First-principles data

Calculations on Mg migration by the interstitial mechanism in Si2N2O (orthorhombic, charge +2) with RPA+ on HSE06's orbitals (remark: this method missed its lab check) yield an activation energy for migration along [0 0 1] of 0.71 eV.

With r2SCAN+rVV10 on a learned potential's paths, we obtain for interstitial Ba diffusion in orthorhombic Ba3GeO (space group No. 62) (ion charge: 2, path: the easiest) a migration barrier Em of 0.03 eV.